Rh3Al4 in Cm by PBEsol -> d_avg (Rh site to first-shell neighbours) 2.718 angstrom